Simulation summary

r2SCAN+rVV10 run on Si(100)-(2×1), with one Br on each dimer atom, etch step (*Si)2SiBr2 + Cl(g) → (*Si)SiBr2Cl + *Si• (Cl• breaking the Si-Si back bond; once the site has reacted with 1 Br2), 1.18 nm² cell (remark: not checked against measurements; includes the strain of a crowded layer; one ligand starts as a bridge to another atom; without the halogen atom's spin-orbit coupling) finished: ΔE_ads before reaction (negative if bound) = -0.55 eV
ωB97M-V//r2SCAN+rVV10 run on α-cristobalite SiO2(101) terminated by 4.9 non-geminal single silanol groups per nm², reaction O-SiHMe2* + O3 → O-SiHMe(OOOMe)* (oxidant's insertion; following O-H* + SiH2Me2 → O-SiHMe2* + H2; the grafted Si is bonded to one O of the surface), 1.63 nm² cell (remark: not checked against measurements) finished: adsorption energy of the reactant before it reacts (negative values mean binding) = -0.33 eV, reaction energy ΔE, separated reactants → product, at the most favorable site found = -3.39 eV